{"compound": "SnSi2", "space_group": "Imma", "system": "(100) surface, 8.1 Å film, hydrogen-capped", "method": "r²SCAN", "γ (relative to bulk and molecular H2) [J/m²]": 0.116}